DFT results

crystal  space group  case  method  remark  result
SnSrS₂  Cm, no. 8  -  HSEsol  -  calculated E_gap 0.81 eV
Ga₂Ag₂SeSTe₂  C2, no. 5  -  PBEsol  -  ΔH_f -0.32 eV/atom
Cu₂SrSiS₃Se  P1, no. 1  -  PBEsol  -  lowest zone-centre optic mode frequency (negative when imaginary) 35.41 cm^-1; mean electronic dielectric constant ε_∞ 7.076; long-wavelength index of refraction (isotropic average) 2.660
sphalerite-type CdSe  -  -1.5% uniaxial strain along [111]  SevenNet-0 (machine-learned potential)  -  strain energy per atom 0.988 meV atom⁻¹; tension-positive uniaxial stress -0.697 GPa
PtTa₂Zr₂  I4/mmm, no. 139  -  rev-vdW-DF2  doubtful: it includes the strain energy of another functional's geometry  ΔH_f -0.43 eV/atom
ScTlCl₂F₄  C2/m, no. 12  -  PET-MAD-S 1.6 (machine-learned potential)  -  bulk modulus B_0 26 GPa
cubic Laves phase Cr₂Ta  -  -1% uniaxial strain along [111]  LDA  -  density of states within about 0.2 eV of the Fermi energy 1.060 states/eV per atom
InIr₂Ti  I4/mmm, no. 139  -  r²SCAN+SOC  -  mean atomic volume 15.7 A^3/atom